DFT results

4H-SiC, pair made of silicon-site aluminum and antisite carbon on the silicon sublattice, 4H polytype, charge 0, spin 1/2, on the quasi-cubic site of Si and the quasi-cubic site of Si, about C1 symmetry, nucleus: Si with 4 C at 1.86 to 1.94 Å, 1.94 Å from the atom with the most spin by DD-PBE0 on HSE06 geometries → Voronoi atomic spin population ρ 0.003 electrons
HfO2 (Pca21, #29), pair made of oxygen-site fluorine and hafnium-site magnesium, charge 0, spin 1/2, on the O site with 3 Hf at a mean 2.10 Å, about C1 symmetry, nucleus: Hf with 7 O at 2.02 to 2.27 Å, 2.27 Å from the atom with the most spin by HSE06 (remark: this charge is never the stable one; the electron may be partly the host's own) → Voronoi atomic spin population ρ -0.011 electrons, p-projected spin magnetization within the atom's PAW sphere -0.001 electrons, d-projected spin magnetization within the atom's PAW sphere -0.011 electrons
ZrHfO4 (Pc, #7), hafnium-site chromium, polar orthorhombic phase, Hf and Zr in alternate (001) planes, charge -1, spin 3/2, about C1 symmetry, nucleus: Hf with 7 O at 2.04 to 2.26 Å, 3.43 Å from the atom with the most spin by HSE06 → Voronoi atomic spin population ρ 0.001 electrons, d-projected spin magnetization within the atom's PAW sphere 0.001 electrons
diamond cubic Si (Fd-3m, #227), pair made of substitutional platinum and substitutional antimony, charge 0, spin 1/2, about Cs symmetry, nucleus: Si with 4 Si at 2.35 to 2.36 Å, 5.91 Å from the atom with the most spin, mean of 2 alike by HSE06 → Voronoi atomic spin population ρ 0.029 electrons, local s-channel spin population (PAW-sphere projection) 0.003 electrons, p-projected spin magnetization within the atom's PAW sphere 0.011 electrons, d-projected spin magnetization within the atom's PAW sphere 0.001 electrons